DFT results

Calculations on Ti on Mo's site beside O on S's site in free-standing monolayer 2H-MoS2 with DFT-HSE06 (remark: not checked against measurements) yield a formation energy when neutral (from hcp Ti, O2 gas, bcc Mo and α-S) of -1.46 eV.
With DFT-HSE06, we obtain for Zr on W's site beside an adatom of H in free-standing monolayer 2H-WS2 (remark: the same atoms are lower as another defect; not checked against measurements) a formation energy when neutral (from hcp Zr, H2 gas and bcc W) of -0.17 eV.
Calculations on intralayer C interstitial in free-standing monolayer 2H-MoTe2 with r2SCAN+rVV10 (remark: not checked against measurements) yield a formation energy when neutral (from graphite) of 2.73 eV.
With rev-vdW-DF2, we obtain for Cr on Mo's site beside a vacancy of Se in free-standing monolayer 2H-MoSe2 (remark: not checked against measurements) a formation energy when neutral (from bcc Cr, bcc Mo and solid Se) of 3.59 eV.
With rev-vdW-DF2, we obtain for CH2 at an selenium site in freestanding monolayer 2H-WSe2 (remark: a lower bound, as the guest's own compounds aren't counted; not checked against measurements) a formation energy in the neutral charge state in the W-rich limit, with C referenced to graphite and H to gas-phase H2 of 0.97 eV and a formation energy in the neutral charge state in the Se-rich limit, with C referenced to graphite and H to gas-phase H2 of 1.71 eV.
Calculations on substitutional H on the Se site in freestanding 1T-SnSe2 monolayer with DFT-HSE06 (remark: depends on the cell's size; a lower bound, as the guest's own compounds aren't counted; not checked against measurements) yield a formation energy of the neutral defect under Sn-rich conditions, with μ_H referenced to H2 gas of 1.11 eV and a formation energy of the neutral defect under Se-rich conditions, with μ_H referenced to H2 gas of 1.72 eV.
With r2SCAN+rVV10, we obtain for Ir on Pt's site beside a vacancy of S in free-standing monolayer 1T-PtS2 (remark: not checked against measurements) a formation energy when neutral (from fcc Ir, fcc Pt and α-S) of 2.51 eV.
Calculations on freestanding monolayer h-BN with S substituted at the N site with rev-vdW-DF2 (remark: depends on the cell's size; a lower bound, as the guest's own compounds aren't counted; not checked against measurements) yield a neutral-state formation energy at B-rich chemical potentials, with alpha-phase sulfur as the S source of 2.23 eV and a neutral-state formation energy at N-rich chemical potentials, with alpha-phase sulfur as the S source of 4.78 eV.
Calculations on Si on Se's site in free-standing monolayer 1T-PtSe2 with r2SCAN+rVV10 (remark: a lower bound, as the guest's own compounds aren't counted; not checked against measurements) yield a formation energy at q = 0 under platinum-rich conditions with diamond-cubic silicon as the Si source of 0.49 eV and a formation energy at q = 0 under selenium-rich conditions with diamond-cubic silicon as the Si source of 1.02 eV.